First-principles data

partially F-substituted Ge(100)-(2×1):H (one H per dimer atom, 1.6 H nm⁻² exchanged for F), 1.28 nm² supercell; RPBE//r2SCAN+rVV10 (remark: r2SCAN+rVV10 missed its lab check on level shifts); modification-induced vacuum level shift, measured against the potential deep inside the slab 0.56 eV